Calculated properties

Calculations on the reaction O-H* + Hf(OiPr)4 → O-Hf(OiPr)3* + iPrOH (Hf(OiPr)4 = tetraisopropoxohafnium) on Cu2O(100) surface bearing 5.6 bridging OH groups per nm², representing the native oxide of copper (1.43 nm² cell) with optB88-vdW//r2SCAN+rVV10 (remark: r2SCAN+rVV10 missed its lab check on barriers; crowded by its periodic images) yield a saddle-point energy relative to the isolated reactants of -1.66 eV. With HSE06-D3(BJ)//r2SCAN+rVV10 with a ωB97M-V cluster correction, we obtain for the reaction O-WCl4* + AlHMe2 → O-WHCl3* + AlMe2Cl (ligand swap with a co-reactant; following O-H* + WCl5 → O-WCl4* + HCl; the grafted W is bonded to one O and one OH of the surface) on SiO2(101) surface (α-cristobalite) bearing 4.9 OH/nm² as single silanols (1.63 nm² cell) (remark: not checked against measurements) an energy of the transition state above the separated reactants of -1.57 eV, an E_b,rev referenced to the adsorbed products of 0.41 eV and an overall activation energy, largest rise from any state to a later one, with desorption included of 1.14 eV. With optB88-vdW//r2SCAN+rVV10, we obtain for the reaction [C4H9S]* + CoCp(CO)2 → C5H5* + [C4H9S]Co(CO)2 (CoCp(CO)2 = dicarbonyl(cyclopentadienyl)cobalt) at a full inhibitor layer of butanethiol (bound by BuSH → C4H9S* + ½ H2; 5.7 per nm²) on bare Ru(0001) (1.57 nm² cell) (remark: not checked against measurements; a higher saddle may lie on the way; an inhibitor lifts off the surface, over an unknown barrier; from a constrained structure, not a true saddle; includes a rearrangement of the surface; other bonds change too; the products lie above the transition state; the top may be a constrained point on the way into the layer) a saddle-point energy relative to the isolated reactants of 1.75 eV. With optB88-vdW//r2SCAN+rVV10, we obtain for the reaction O-H* + HfCl4 → O-HfCl3* + HCl at a full inhibitor layer of bis(dimethylamino)dimethylsilane (bound by SiMe2(NMe2)2 + H* → SiC4H12N* + C2H7N; 1.8 per nm²), less one molecule per cell, on amorphous Al2O3 film surface with an areal OH density of 7.2/nm² (1.11 nm² cell) (remark: not checked against measurements; one patch of a glass that a learned potential made; the slab has a lower form) a saddle-point energy relative to the isolated reactants of -1.56 eV, a transition-state energy relative to the adsorbed state of 0.95 eV, a transition-state energy difference between the inhibited and uninhibited surfaces (inhibited − uninhibited, each at its best site) of -0.04 eV, a reaction energy before product desorption, relative to the separated reactants of -1.65 eV and a ΔE_r for non-interacting reactants going to non-interacting products of -1.38 eV.